LDA gives the SnSi2 (110) surface (I4_1/amd) (t_film = 3.5 Å) a mean distance to the nearest neighbour of 2.419 Å, a distance between the film's outermost nuclei of 1.967 Å and a shortest distance between two atoms of 2.330 Å.

GGA-PBEsol predicts that the MoP (10-10) surface (P6_3/mmc) (t_film = 8.3 Å) has a mean distance to the nearest neighbour of 2.373 Å, a distance between the film's outermost nuclei of 7.444 Å and a shortest distance between two atoms of 2.305 Å.

GGA-PBEsol gives the IrRuGeSi (110) surface (P4mm) (t_film = 4.1 Å) a mean distance to the nearest neighbour of 2.518 Å, a distance between the film's outermost nuclei of 2.209 Å and a shortest distance between two atoms of 2.466 Å.

r²SCAN+D3(BJ) gives an ultrathin sheet of ordered Hf0.75Ti0.25S2 (P2/m) (1-layer) a mean distance to the nearest neighbour of 2.483 Å, a height between the outermost atoms of 2.901 Å, a lattice constant a of 6.190 Å and a lattice constant b of 7.162 Å.

GGA-PBEsol predicts that the MoVN2 (11-20) surface (P-6m2) (t_film = 4.2 Å) has a mean distance to the nearest neighbour of 1.989 Å, a distance between the film's outermost nuclei of 2.677 Å and a shortest distance between two atoms of 1.924 Å.

GGA-PBE gives the ordered W0.5Mo1.5N (100) surface (Imm2) (t_film = 4.2 Å) a mean distance to the nearest neighbour of 2.098 Å, a distance between the film's outermost nuclei of 2.533 Å and a shortest distance between two atoms of 2.066 Å.

GGA-PBE predicts that the ordered Ga0.5Al0.5N (100) surface (Pmn2_1) (t_film = 7.9 Å) has a mean distance to the nearest neighbour of 1.868 Å, a distance between the film's outermost nuclei of 6.441 Å and a shortest distance between two atoms of 1.796 Å.

GGA-PBEsol gives the ordered CuIn0.5Al0.5O2 (10-10) surface (P-3m1) (t_film = 13.3 Å) a mean distance to the nearest neighbour of 1.881 Å, a distance between the film's outermost nuclei of 13.15 Å and a shortest distance between two atoms of 1.819 Å.

GGA-PBEsol predicts that a thin film exposing the (001) face of PbTe (around 10 angstroms thick, outermost lead swapped out for cadmium) has a mean distance to the nearest neighbour of 3.062 Å, a height between the outermost atoms of 6.434 Å and a distance from a replaced site to the nearest atom of the rest of the film of 2.909 Å.

GGA-PBEsol predicts that the (010) surface of Ti3CN2 (Immm) (8.5 Å film) has a mean distance to the nearest neighbour of 2.037 Å, a distance between the film's outermost nuclei of 6.466 Å and a shortest distance between two atoms of 1.960 Å.

GGA-PBEsol predicts that the LuKF4 (11-20) surface (R-3m) (t_film = 5.9 Å) has a mean distance to the nearest neighbour of 2.193 Å, a distance between the film's outermost nuclei of 5.667 Å and a shortest distance between two atoms of 2.055 Å.

GGA-PBEsol predicts that the FeB-type HfSi (100) surface (Pnma) (t_film = 10.3 Å) has a mean distance to the nearest neighbour of 2.538 Å, a distance between the film's outermost nuclei of 8.610 Å and a shortest distance between two atoms of 2.419 Å.